r2SCAN gives the V_{O}^{0} defect in antipolar orthorhombic hafnium dioxide (8c site (0.0, 0.02, 0.74), under O-rich conditions) a unrelaxed formation energy of 6.66 eV and a change of net moment of 0.0 μB.
r2SCAN+rVV10 gives the V_{S}^{0} defect in CdHgS2 (space group #115) (at the S-rich extreme) a unrelaxed formation energy of 2.71 eV and a change of net moment of 0.0 μB.